r2SCAN+rVV10 run on InKSb4 (space group Pnma, #62), (101) surface finished: surface energy = 0.55 J/m²
r2SCAN run on IrFeSr2O6 (space group P-1, #2), (121) surface finished: surface energy = 1.30 J/m²
r2SCAN run on V47BiN24 (space group Cm, #8), (110) surface finished: surface energy = 2.43 J/m²
r2SCAN run on AlLa2N3 (space group C2/c, #15), (10-1) surface finished: surface energy = 1.23 J/m²
r2SCAN run on ordered Mg0.2Hg0.4Cd0.4Te (space group I-4m2, #119), (101) surface finished: surface energy = 0.28 J/m²
r2SCAN run on Hf4BeN2 (space group Cmcm), (012) surface finished: surface energy = 2.30 J/m²
r2SCAN run on Sr8CeZr7O24 (space group P-1), (02-1) surface finished: surface energy = 1.20 J/m²
r2SCAN run on Ru2TaZr (space group P4/mmm, #123), (102) surface finished: surface energy = 2.03 J/m²
r2SCAN+rVV10 run on UFeB4 (space group Pbam), (211) surface finished: surface energy = 2.70 J/m²
r2SCAN run on AlIn2As3 (space group I-4m2, #119), (116) surface finished: surface energy = 0.64 J/m²
r2SCAN run on Ir3TiMg2 (space group Cmmm, #65), (001) surface finished: surface energy = 2.13 J/m²
r2SCAN+rVV10 run on MgSiSb2 (space group I-42d), (100) surface finished: surface energy = 0.73 J/m²